DFT results

Formula; Symmetry; Theory; Result
Ho3Li4ScTe8; R-3m; r²SCAN+rVV10; "density 6.00 g/cm^3; energy relative to competing phases 8 meV/atom"
Ba2O3Y; P-3m1; r²SCAN+rVV10; "density 6.39 g/cm^3; energy relative to competing phases 91 meV/atom; cohesive energy 5.87 eV atom⁻¹; density of states at the Fermi level 0.24 per eV per atom"